Simulation summary

a short-circuited Ru(0001)/HfO2(111)/Ru(0001) capacitor with a polar Pca2_1 film (6 cation planes thick, hcp Ru strained to fit the film, abrupt single-domain model, polarization counted from cubic fluorite, with 1/2 H added for each outermost cation at its top interface, polarized toward the top interface) was studied in RPBE on r2SCAN+rVV10 geometries (remark: not checked against measurements; includes any change in the interface's reconstruction), where its energy change from the stoichiometric interface (relative to H2 at 0 K, uncorrected) equals -0.34 eV per H added.
An added S atom (bonded to 3 O at 1.53 to 1.56 Å; 2.8 Å into the amorphous InGaZnO4 from the interface) at an O vacancy with added S (charge +6; 2.8 Å into the amorphous InGaZnO4 from the interface) in a stack of amorphous InGaZnO4 capped with amorphous SiO2 was studied in HSE06 ΔSCF (remark: atoms' shifts narrowly missed their lab check; one small model of the interface; includes a wider rearrangement of the stack; an unsure alignment; atoms move off their sites; the passivant doesn't stay bonded at the defect), where its core-level S 2p3/2 binding energy (from the valence band maximum of amorphous InGaZnO4, calibrated to one measured line) equals 166.11 eV.
the aqueous cleavage of the Si-Br bond of Si(SiH3)3-Br (a cluster model of silicon after a halogen's etch) by H3PO4 (3 further explicit waters, etchant at 1 mol/L, associative path) was studied in r2SCAN-D4/SMD//B3LYP-D4 (remark: this method missed its lab check), where its Gibbs energy of the intermediate relative to the separated reactants (adduct, 25 °C) equals 12.0 kJ/mol and its Gibbs energy of the second transition state relative to the separated reactants (Si-Br breaks and H transfer, 25 °C) equals 16.7 kJ/mol.
the reaction AlH2(Me-amd)* → AlH2* + Me-amd* on Al-terminated NiAl(100) (Me-amd: N,N'-dimethylacetamidinate) was studied in r2SCAN+rVV10//rev-vdW-DF2 (remark: the same calculation in rev-vdW-DF2 missed its lab check; the barrier may be far too high, as the path may not begin at the reactant's lowest pose), where its activation barrier from the adsorbed reactant equals 0.91 eV and its energy of the transition state relative to the gas-phase reactant equals -3.11 eV.
interstitial H near the interface of amorphous HfO2 on amorphous In2O3 (3.4 Å into the amorphous HfO2 from interface 1, bonded to 1 O at charge +1, bonded to 2 Hf at charge -1) was studied in TASK (remark: one site in one model; one charge is only metastable; not converged with the cell's size; its depth differs with its charge; the same calculation in HSE06 missed its lab check), where its transition level above valence band of amorphous In2O3 (+1/-1) equals 2.79 eV.
Ar on Al's site near Al on Cu's site in Al2 Cu1 (space group #140) was studied in RPBE (remark: not checked against measurements), where its formation energy relative to that of off-center Ar on Cu's site equals -1.43 eV.
perovskite (SrZrO3)_8 containing 1 substitutional Mg at Sr positions (at zero stress, in Pm) was studied in HSE06 on r2SCAN+rVV10 geometries (remark: not checked against measurements), where its theoretical band gap equals 5.4 eV.
Within PBEsol with a finer k-mesh on r2SCAN+rVV10 geometries, a short-circuited Pt(111)/Hf0.5Zr0.5O2(111)/Pt(111) capacitor with the film in the ferroelectric Pca2_1 phase (6 cation planes thick, ordered alloy, fcc Pt strained to fit the film, abrupt single-domain model, polarization counted from cubic fluorite, with 1/2 H added for each outermost cation at its top interface, at the top electrode) (remark: the same calculation in r2SCAN+rVV10 missed its lab check; an electrode reconstructed; includes any change in the interface's bonding) is found to have a change in the electron barrier on polarization switching (pointing away from the electrode minus toward it) of -0.09 eV.
Within ωB97X-D3(BJ), the oxidative addition of CH3OH to Rh(C2H4)2(acac) in the gas phase, giving RhH(C2H4)2(CH3O)(acac) (acac: acetylacetonate) is found to have an activation entropy at 298 K and 1 bar (from separated reactants, singlet path) of -164.5 J/(mol K) and a zero-point contribution to the activation enthalpy (from separated reactants, singlet path) of -5.1 kJ/mol.
Within DD-r2SCAN, B_i in α-quartz SiO2 (overall spin moment 1 μB when the defect charge is 0, 0 μB when it is -1, metastable arrangement when it is -1) (remark: one charge is never the lowest (negative U); a lower electronic state was found; one vibration describes it poorly; such barriers missed their lab check, and real ones can be far lower) is found to have a classical capture barrier from the configuration-coordinate curves (electron capture at charge 0) of 0.08 eV and a Marcus capture barrier (electron capture at charge 0) of 0.00 eV.
Within r2SCAN+rVV10, the etch step (*N)(*O)2Si(NH2) + H2O(g) → (*N)(*O)2Si(OH) + NH3(g) (H2O replacing NH2) on amorphous Si2N2O with 1.7 NH2, 3.4 OH and 3.4 NH per nm² (at the Si that starts bonded to O at 1.63, O at 1.64, N at 1.71 and N at 1.72 Å, whose 1.71 Å bond breaks, 1.18 nm² cell) (remark: one patch of a glass that a learned potential made; one site of one small amorphous model; the surface is metastable, as it has a lower form) is found to have a zero-point correction to the activation barrier (from the adsorbed state) of -0.09 eV, a zero-point correction to the transition-state energy (relative to the separated reactants) of 0.05 eV and a zero-point correction to the adsorption energy before reaction of 0.14 eV.
An F atom (bonded to C, and to Ti of the surface) of intact adsorbed CH3F on bare C54-TiSi2(001) (coverage 0.64 per nm²) was studied in r2SCAN+rVV10 (remark: the thin slab distorts; the surface is metastable, as it has a lower form), where its bond length F-C equals 1.43 Å, its bond length F-Ti (to the surface) equals 2.18 Å and its height above the adsorbate-free surface's top heavy atom equals 2.2 Å.